formula  symmetry  case  theory  remark  result
a-InGaZnO<sub>4</sub> with OH coverage of 6.9 nm⁻²  -  Ta atom (in C8H20N2OTa; bonded to 2 N and O, and to 3 O of the surface) of the adsorbed product of the step O-Ta(NtBu)(NEt2)2* + H2O → O-Ta(NtBu)(NEt2)(OH)* + HNEt2 (earlier: Ta(NtBu)(NEt2)3 binds at O-H and loses NEt2 as HNEt2), coverage 0.86 × 10¹⁴ cm⁻²  r2SCAN on r2SCAN+rVV10 geometries  one small patch, and a learned potential made the glass; the surface is metastable, as it has a lower form; the product may have lower forms  net Bader charge of the tantalum atom in the ground state 2.60 e; Q<sub>Bader</sub> of Ta (final state, incl. core-hole charge) 2.42 e; increase in the adsorbate's Bader electron population with the core hole (an overestimate of the charge transfer) 0.34
TiRu  Pm-3m  Ta diffusing by the vacancy mechanism, replacing titanium, with a titanium-site vacancy as its partner  DFT (r2SCAN)  -  tantalum Bader net charge in the minimum-energy state 1.21 e; magnetic moment of the tantalum atom in the minimum-energy configuration 0 μB; relaxation volume in the lowest-energy state -3.7 Å3; nearest tantalum-ruthenium separation in the lowest-energy state 2.62 Å; nearest tantalum-titanium separation in the lowest-energy state 3.08 Å
distorted cubic TaN(100) without adsorbates  -  surface Ta atom (bonded to 5 N and H, and to C of the adsorbate; 0.6 Å below the adsorbate-free surface's top heavy atom) beside intact adsorbed GaEt3, coverage 0.65 × 10¹⁴ cm⁻²  r2SCAN on r2SCAN+rVV10 geometries  the thin slab distorts; the surface is metastable, as it has a lower form  net Bader charge of the tantalum atom in the ground state 1.79 e; Q<sub>Bader</sub> of Ta (final state, incl. core-hole charge) 1.29 e